compound	space group	case	method	result
rhombohedral Bi2PS	R-3m	at the lattice parameters of Bi2AsS	SCAN	Fermi velocity averaged over the Fermi surface 8.171 10⁵ m/s
rhombohedral Ga2SeY2	R-3m	(0001)-plane biaxial strain: +1.5%	DFT-PBEsol	V/N 22 Å^3/atom